Cu3GeO4 [#31] | r2SCAN meta-GGA | elastic tensor component C11 256 GPa | elastic tensor component C12 111 GPa | elastic tensor component C13 53.5 GPa | elastic tensor component C22 203 GPa | elastic tensor component C23 53.1 GPa | elastic tensor component C33 98.2 GPa
Li2AuIn [#216], 197Au Mössbauer effect | r2SCAN meta-GGA | Au Mössbauer ΔEQ 0.00 mm/s
HfZr3C2S2 [P3m1] | r2SCAN meta-GGA | modulus of rigidity 123 GPa | Young's modulus 300 GPa | Poisson's ratio 0.21 | density ρ 7.31 g/cm3 | bulk modulus (K) 175 GPa | universal anisotropic index 0.08
TlLaBr4 [#15] | r2SCAN + SOC | magnitude of the valence-band spin splitting 0.00 meV | linear spin-splitting coefficient for holes 0.00 eV Å | energy separation of the spin-split conduction bands 0.00 meV | SOC-induced spin-splitting parameter α (conduction band) 0.00 eV Å
La3Au7Si4 [#12] | r2SCAN meta-GGA | electronic density of states at the Fermi level N(EF) 0.37 per eV per atom
Ce2Ge3O9 [#2] | HSE06 hybrid DFT | calculated minimum direct band gap 2.89 eV
LaNi4Cu [#187] | r2SCAN meta-GGA | volume-normalized absorption cross section of a small nanosphere in water (400–700 nm) 17 μm²/μm³ | volume-normalized absorption cross section of a small nanosphere in water (700–1350 nm) 3.7 μm²/μm³
SrSc4Pt5 [P4/mmm] | r2SCAN meta-GGA | real dielectric function ε1(633 nm) -8.2 | Im(ε) at 633 nm 8.4
Cs2ZrBi2 [Ibam] | r2SCAN shifted to the HSE06 gap + SOC | static index of refraction (electronic only) 3.07 | optical permittivity ε_opt 9.41 | real part of the complex refractive index at 589 nm 2.93 | double refraction at long wavelengths 1.374 | birefringence Δn at 589 nm 0.713 | threshold energy for direct absorption of 1 per micrometer 0.64 eV
In2S3 [#8] | r2SCAN+rVV10 | mean net atomic charge of In from Bader analysis 1.39 e | mean net atomic charge of S from Bader analysis -0.93 e
LaPtSb [#186] | r2SCAN+rVV10 (remark: metallic, and in good metals electrons carry most of the heat) | K/G 2.62 | longitudinal speed of sound 3.82 km s⁻¹ | speed of sound (transverse waves) 1.92 km s⁻¹ | Debye-averaged speed of sound 2.15 km s⁻¹ | θ_Debye 219 K | minimum lattice thermal conductivity κ_min 0.50 W/(m K)
La2Rh3IrGa4 [#115] | r2SCAN meta-GGA | closest Rh–Ga contact distance 2.46 Å | closest Ir–Ga contact distance 2.47 Å | closest La–Rh contact distance 3.31 Å
Hf4PN3 [#194] | r2SCAN meta-GGA | occupation n_5d per Hf atom 2.6 | occupied Hf 5d band centre relative to EF -4.23 eV | occupation n_3p per P atom 3.7 | occupied P 3p band centre relative to EF -3.85 eV | occupation n_2p per N atom 4.1 | occupied N 2p band centre relative to EF -5.85 eV
SrPtIn2 [#63] | r2SCAN meta-GGA | Vzz(Sr) 6.96 ×10²¹ V/m² | asymmetry parameter η of the Sr EFG tensor 0.76 | abs(CQ) for Sr 51.3 MHz | maximum strontium nuclear quadrupole resonance (NQR) frequency 8.13 MHz | Vzz(In) 9.11 ×10²¹ V/m² | asymmetry parameter η of the In EFG tensor 0.26
ScFe2B2 [#139] | r2SCAN meta-GGA | volume-normalized absorption cross section of a small nanosphere in water (400–700 nm) 14 μm²/μm³ | volume-normalized absorption cross section of a small nanosphere in water (700–1350 nm) 4.7 μm²/μm³
Cd2CoBr6 [#162] | r2SCAN+U+rVV10 | largest sphere-integrated spin magnetisation 2.68 μB
PdSnAs [F-43m] | r2SCAN meta-GGA | unscreened Drude plasma frequency ħω_p 6.14 eV | ħω of the lowest plasmon 15.86 eV | negative of the ratio of the real to the imaginary part of the permittivity at 633 nm 0.14 | percentage of solar radiation absorbed by an opaque slab 40 % | light transmittance τv of a 10 nm layer 20 % | interband ε2 averaged over 800–2500 nm 12
Mg4Pd5Sn4 [#160] | r2SCAN meta-GGA | interband ε2 at 3 eV 5.9 | interband ε2 at 5 eV 5.5
LaMgPd4Sn2 [#166] | r2SCAN meta-GGA | abs(CQ) for Mg 1.08 MHz | maximum magnesium nuclear quadrupole resonance (NQR) frequency 0.325 MHz | Vzz(Sn) 3.72 ×10²¹ V/m² | asymmetry parameter η of the Sn EFG tensor 0.00
NiGa2 [Fm-3m] | r2SCAN meta-GGA | CIELAB lightness 75 | CIELAB a* 9 | b* value 1 | C*ab 9
CsAgInF6 [#74] | HSE06 hybrid DFT | calculated minimum direct band gap 2.66 eV
AgAu4Zn3 [#139] | r2SCAN meta-GGA | worst-axis ρ0λ 14.0 ×10⁻¹⁶ Ω m²
Cu3MnSe4 [#215] | r2SCAN meta-GGA | Cu 3d PDOS at EF (states/eV/Cu atom) 0.31 | Mn 3d PDOS at EF (states/eV/Mn atom) 0.73 | Se 4p PDOS at EF (states/eV/Se atom) 0.54
Li4PN3 [#9] | r2SCAN meta-GGA | electron mass 4° off the c-axis 0.47 m_e | electron effective mass along the b axis 0.57 m_e | electron mass in a direction 4° away from the perpendicular to the b–c plane 0.83 m_e